Simulation summary

Formula	Case	Method	Remark	C_Q (e²qQ/h) of ¹⁷O [MHz]
low-density non-crystalline InGaZnO4 (mass density 5.53 g/cm³)	O atom (bonded to 1 In and 2 Ga at 1.83 to 2.22 Å), defect-free, quenched sample 1	LAK on r2SCAN geometries	such values missed their lab check; a learned potential made the glass	3.81